We ran r2SCAN+rVV10 on ordered AgIn0.5Ga0.5Te2 (#82) and found that its lattice thermal conductivity along a at 300 K by the Boltzmann equation in r2SCAN is 1.50 W/(m K), its lattice thermal conductivity along b at 300 K by the Boltzmann equation in r2SCAN is 1.50 W/(m K), its lattice thermal conductivity along c at 300 K by the Boltzmann equation in r2SCAN is 1.42 W/(m K), its free path beyond which half of the heat is carried at 300 K by the Boltzmann equation in r2SCAN is 67.7 nm, its mean lattice thermal conductivity with one isotope of each element at 300 K by the Boltzmann equation in r2SCAN is 1.48 W/(m K) and its share of the heat-carrying phonons' scattering that is by four-phonon collisions at 300 K by the Boltzmann equation in r2SCAN is 28.7 %.

We ran Boltzmann equation in r2SCAN on AgBCd2S4 (#31) (temperature: 300) and found that its mean lattice thermal conductivity at 300 K by the Boltzmann equation in r2SCAN is 1.45 W/(m K), its lattice thermal conductivity in r2SCAN at 300 K in the worst direction is 1.31 W/(m K), its ratio of the best direction's lattice thermal conductivity to the worst's at 300 K by the Boltzmann equation in r2SCAN is 1.16, its mean width of the phonons, as a share of their frequency, at 300 K by the Boltzmann equation in r2SCAN is 2.76 % and its share of the lattice thermal conductivity that is tunnelling between modes at 300 K by the Boltzmann equation in r2SCAN is 7.78 %.

When InSSc2 (#166) is calculated with r2SCAN+rVV10, the bulk modulus is 84 GPa.

When Ba3MgTa2O9 (P-3m1) is calculated with DFT-r2SCAN, the electronic permittivity by r2SCAN is 4.26.

When the (212) surface of CaNiIn3 (Pnma) (no spin) is calculated with DFT-r2SCAN, the surface energy is 0.8 J/m2.

When a (40-1)-oriented Ba3ClO2 surface (#12) is calculated with DFT-r2SCAN, the work function is 2.3 eV.

When Bi2OS2 (#129) is calculated with r2SCAN+rVV10, the lattice thermal conductivity in its best direction at 300 K by the Boltzmann equation in r2SCAN is 3.90 W/(m K).

When Co (cobalt) (#225) is calculated with DFT-PBEsol, the mean linear thermal expansion at 300 K in the full quasi-harmonic approximation by PBEsol is 11.0 10⁻⁶/K and the share of the positive part of the expansion at 300 K that modes with a negative Grüneisen parameter cancel, by PBEsol is 0.00 %. As measured, it has a linear thermal expansion coefficient of 12.3 10⁻⁶/K (β (fcc), polycrystal, 293 K, β-phase retained at room temperature).

When Ga2SeTe2 (#9) is calculated with derived from AMSET without the carriers' screening of phonons (r2SCAN's bands fitted to HSE06's, with spin-orbit coupling), and from the phonons' Boltzmann equation (r2SCAN+rVV10), the peak figure of merit with holes at 600 K for the lattice scaled from 300 K is 0.251.

We ran DFT-r2SCAN on As2Se2Te (#160) and found that its density is 5.63 g/cm³, its energy above competing phases is 45 meV/atom and its cohesive energy is 2.66 eV/atom.

We ran DFT-r2SCAN on Ru3SiV2 (#65) and found that its largest atomic moment is 1.08 μB, its magnetisation is 0.25 T, its size of the spin polarisation at Fermi level is 59 % and its lead of parallel spins over the best other order is 11 meV per magnetic atom.

When RhSbTe (#198) is calculated with DFT-r2SCAN, the net moment is 0.0 μB/atom.

When a (310)-oriented C2N3Zr8 surface (#12) is calculated with DFT-r2SCAN, the surface energy is 2.2 J/m2.

We ran DFT-r2SCAN on the (001) surface of SrZn2Sb2 (I4/mmm) and found that its work function is 2.2 eV.

We ran Eliashberg theory (on r2SCAN's linear response, with PBEsol's spin-orbit correction) on ordered Ta0.6Nb0.4 (#139) and found that its coherence length without defects in r2SCAN, with any correction for spin-orbit coupling is 28 nm, its product of λ and the phonons' mean square energy in r2SCAN, with any correction for spin-orbit coupling is 264 meV² and its logarithmic mean energy of the phonons that couple in r2SCAN, with any correction for spin-orbit coupling is 12.9 meV.

We ran an optimally tuned hybrid with spin-orbit coupling on pyrite-type MgTe2 (Pa-3) and found that its calculated band gap is 2.0 eV.